Task: estimate the SOGGA result for a (100) film of Zn₂Ag₂La (about 8 Å thick (on the ordered crystal's own axes), with Au for the outermost Ag).
Answer: work function φ 3.63 eV

Task: estimate the r²SCAN+D3(BJ)-ATM result for the (001) surface of ZrPdGe (Pnma) (7.7 Å film).
Answer: work function φ 3.63 eV

Task: estimate the PBEsol result for a (101) film of Mn3N2 (about 11 Å thick) (remark: not the ground state; doubtful).
Answer: work function φ 4.33 eV

Q: What does r2SCAN give for the Bi₂Sc₂Sr₂S(100) surface (I4/mmm) (4.9 Å film)?
A: The work function φ is 2.51 eV.

Q: What does r2SCAN give for the (10-10) surface of Zr2RuGa3 (P63/mmc) (4.5 Å film)?
A: The work function φ is 3.52 eV.

Q: What does r2SCAN give for the RuTi₂(010) surface (Cmcm) (6.6 Å film)?
A: The work function φ is 4.35 eV.

Task: estimate the r²SCAN+rVV10 result for the RhNb(110) surface (Pmma) (6.5 Å film).
Answer: work function φ 4.00 eV

Q: What does PBEsol give for the GaCo₄Se₈(001) surface (F4̄3m) (10.0 Å film)?
A: The work function φ is 5.04 eV.

Task: estimate the PBEsol result for the AlCo₃Si₅(100) surface (C2/c) (11.4 Å film).
Answer: work function φ 4.96 eV

Q: What does HSE06 give for the Ga₂Au₃Y(001) surface (C2/m) (12.7 Å film)?
A: The work function φ is 3.90 eV.

Q: What does HSE06 give for the Ir₈V(100) surface (I4/mmm) (8.1 Å film)?
A: The work function φ is 4.61 eV.

Task: estimate the HSE06 result for the PtMo₂Ti₃(010) surface (Cmmm) (13.2 Å film).
Answer: work function φ 4.25 eV

Q: What does HSE06 give for the Ir₃Cr(111) surface (Pm3̄m) (4.4 Å film) (remark: doubtful)?
A: The work function φ is 4.99 eV.

Task: estimate the r2SCAN result for the (001) surface of TiCuB (Cmcm) (6.0 Å film).
Answer: work function φ 4.13 eV

Task: estimate the HSE06 result for the GaAuCa₂(010) surface (Amm2) (4.1 Å film).
Answer: work function φ 2.44 eV

Task: estimate the revTPSS result for the (11-20) surface of FrCrSe2 (R3m) (5.8 Å film).
Answer: work function φ 3.04 eV

Task: estimate the r²SCAN+SOC result for the PtTa₅(100) surface (C2/m) (9.6 Å film) (remark: doubtful: the cells may differ in a second way, such as a distortion that only some of them made, so their differences needn't come from the stated change).
Answer: work function φ 4.04 eV

Q: What does HSEsol give for the InAu₂Zr₃(101) surface (P4/mmm) (12.0 Å film)?
A: The work function φ is 3.92 eV.

Task: estimate the HSE06 result for the MnTa₂(001) surface (I4/mmm) (9.7 Å film).
Answer: work function φ 4.38 eV

Q: What does LDA+SOC give for the InRhZrMg(110) surface (F4̄3m) (11.6 Å film)?
A: The work function φ is 4.07 eV.

Task: estimate the HSE06+D3(BJ) result for a sheet of Ti₃ZrTe₈ (R3̄m) (3 layers).
Answer: work function φ 4.87 eV

Q: What does PBEsol give for the In₃CuPt₂La₃(101̄0) surface (P6̄2m) (6.7 Å film)?
A: The work function φ is 2.75 eV.

Task: estimate the PBEsol result for the AlIrU(101̄0) surface (P6̄2m) (17.7 Å film).
Answer: work function φ 3.19 eV

Q: What does HSE06 give for the Pd₂Sc₂Ge₃(110) surface (Cmcm) (7.8 Å film)?
A: The work function φ is 3.52 eV.

Q: What does HSE06 give for a (110) film of Ti3RhPt2 (about 8 Å thick ({110} on the underlying tetragonal axes), with Pd for the outermost Pt) (remark: doubtful)?
A: The work function φ is 4.04 eV.

Q: What does TASK give for the CrMoC(112̄0) surface (P3m1) (7.3 Å film)?
A: The work function φ is 3.37 eV.

Q: What does PBEsol give for the Ir₅Sc₆Mg(001) surface (Immm) (13.7 Å film)?
A: The work function φ is 3.82 eV.

Q: What does HISS give for the (010) surface of Ba2CaTaO6 (C2/m) (11.9 Å film)?
A: The work function φ is 6.75 eV.

Task: estimate the PBEsol result for the In₂Sc₃Te₆(110) surface (C2/m) (5.9 Å film).
Answer: work function φ 4.63 eV

Task: estimate the r²SCAN+rVV10 result for the NiRhNb(100) surface (Amm2) (17.3 Å film).
Answer: work function φ 4.55 eV

Q: What does AM05 give for a (100) film of Al₂InZn₂ (about 10 Å thick (on the ordered crystal's own axes), with Mg for the outermost In)?
A: The work function φ is 3.99 eV.

Task: estimate the mBEEF result for a (100) film of ZnCuSrGe₂ (about 9 Å thick (on the ordered crystal's own axes), with In for the outermost Zn).
Answer: work function φ 3.94 eV